optB86b-vdW predicts that tin tungstate(110) in I4_1md, No. 109 (9.5 Å film) has an EA of 4.39 eV. DFT-LDA predicts that the (11-20) surface of Zr4C3N in R-3m (8.3 Å film) has a density of states within about 0.2 eV of the Fermi energy of 0.303 states/eV per atom. r²SCAN predicts that N2TaV(11-20) in P-6m2, No. 187 (4.3 Å film) (remark: doubtful: it includes the strain energy of another functional's geometry) has a γ_surf of 3.15 J/m2. r²SCAN gives B20 manganese monosilicide(001) (8.9 Å film) a calculated Eg of 0.00 eV. Experimentally, bulk MnSi (P213) has a band gap of 0 eV (a metal, no gap). PBE0 predicts that Al2AsIn2Sb3 in Amm2, No. 38 (remark: doubtful: it includes the strain energy of another functional's geometry) has an enthalpy of mixing ΔH_mix from the Amm2 end members Al4AsSb3 and In4AsSb3 of 4.564 meV/atom. MS2 predicts that Cu3Sn(0001) in P6_3/mmc, No. 194 (6.4 Å film) (remark: doubtful: it includes the strain energy of another functional's geometry) has a γ_surf of 1.27 J/m2. PET-OMAD-S (machine-learned potential) predicts that ordered InAs0.25Sb0.75 in Amm2, No. 38 has a mean atomic volume of 32.9 Å3/atom. PET-OMat-S (machine-learned potential) predicts that MoSi6W2 in I4/mmm, No. 139 has a lowest optical phonon frequency at Γ (imaginary shown as negative) of 109.2 cm^-1. RPBE gives the (100) surface of Cd2SeS in Pmn21 (6.4 Å film) an EA of 3.95 eV. MS2 predicts that In substituting for Pb in a sheet of PbSb2Te4 (1 in 4) (remark: doubtful: the moment doesn't fit the electron count, so bands are partly filled on this k-mesh) has a net μ_spin per cell of 0.736 μ_B and a largest atomic spin magnetic moment of 0.138 μ_B. WC predicts that CHfNTi(110) in P4/mmm, No. 123 (8.9 Å film) has a density of states within about 0.2 eV of the Fermi energy of 0.243 states/eV per atom. GGA-PBEsol gives a (110) film of AgSc (about 7 Å thick, with Zn for the outermost Sc) a density of states within about 0.2 eV of the Fermi energy of 0.593 states/eV per atom. GGA-PBE gives Nowotny–Juza lithium zinc nitride(110) (7.0 Å film) an ionisation energy of 2.87 eV. GGA-PBEsol gives a neutral As vacancy in BaZnAsF in P4/nmm (32-atom cell) a calculated widest band gap in the vicinity of the Fermi level of 0.588 eV and a calculated occupied-unoccupied gap of 0.000 eV. PET-OMAD-S (machine-learned potential) predicts that CdSnP2 in R3m has a mean atomic volume of 25.3 Å3/atom. DFT-LDA gives P(In)[0] in AsIn2PPt10 in Pmmm, No. 47 (28-atom cell, from the pure elements) an E_form of 2.09 eV. r²SCAN predicts that Va(O)[0] (4-fold site) in InMnO3 in P6_3/mmc, No. 194 (30-atom cell) (remark: not the ground state) has a density of states within about 0.4 eV of the Fermi energy of 0.107 states/eV per atom, a degree of spin polarisation around EF of 97.86 %, a net μ_spin per cell of 24 μ_B and a largest atomic spin magnetic moment of 3.536 μ_B. r²SCAN+rVV10 gives Cl(Se) (site 6 of 6) in ordered Sn0.125Ge0.875Se in Cm, No. 8 (1 in 16) an energy of substitution of 0.28 eV. WC gives hexagonal molybdenum phosphide a density of states within about 0.2 eV of the Fermi energy of 0.390 states/eV per atom and a Fermi velocity averaged over the Fermi surface of 6.202 10⁵ m/s. r²SCAN gives Cu2O3Sr(100) in Cmmm, No. 65 (5.9 Å film) a density of states within about 0.2 eV of the Fermi energy of 0.585 states/eV per atom. GGA-PBEsol gives Bi(Pb) (site 1 of 5) in Pb5S3SeTe in R3m, No. 160 (1 in 20) a lattice parameter a of 4.285 Å, a unit-cell parameter c of 52.10 Å, a mean dopant–neighbour distance over the 6 closest atoms of 2.866 Å and an atomic volume change ΔΩ/Ω0 of -0.074 %. GGA-PBEsol gives a neutral Ga-on-Al antisite (site 2 of 3) in InGa2Al3As2P4 in P1 (36-atom cell) a calculated widest band gap in the vicinity of the Fermi level of 1.293 eV and a calculated occupied-unoccupied gap of 1.293 eV. r²SCAN predicts that Cr(Na)[0] in sodium chromite in C2/m, No. 12 (32-atom cell) has a net μ_spin per cell of 5 μ_B and a largest atomic spin magnetic moment of 4.301 μ_B. GGA-PBE predicts that hcp hafnium(10-10) (13.7 Å film) (remark: doubtful: it includes the strain energy of another functional's geometry) has a γ_surf of 1.88 J/m2. GGA-PBE gives a 2D slab of GeSe8SiSn2 an EA of 5.57 eV. PBE+D3(BJ) gives a 2D slab of SSb8Se5Te6 in P1, No. 1 (1 layer) an average nearest-neighbor distance of 2.846 Å, an out-of-plane distance between the outermost atoms of 7.402 Å, a lattice parameter a of 8.217 Å and a length of lattice vector b of 14.21 Å. GGA-PBE predicts that Ga3O8ScZn2 in R-3m, No. 166 has a formation energy per atom of -2.02 eV per atom. r²SCAN gives ordered Mg0.2Zn0.8O in R-3m, No. 166 a lattice parameter a of 3.015 Å and a unit-cell parameter c of 36.88 Å. GGA-PBE gives ordered Ge0.5Sn0.5C(11-20) in R3m, No. 160 (3.4 Å film) a workfunction of 4.13 eV. r²SCAN+rVV10 predicts that the (100) surface of Hf3C2N in C2/m (20.5 Å film) has a density of states within about 0.2 eV of the Fermi energy of 0.172 states/eV per atom. r²SCAN gives Ni substituting for Si (14-fold site) in TiTaSi4 in F222 (1 in 24) an energy of substitution of 0.69 eV. HSE06@PBE predicts that ordered GaP0.8Sb0.2(100) in Imm2, No. 44 (6.0 Å film) has a calculated Eg of 0.99 eV.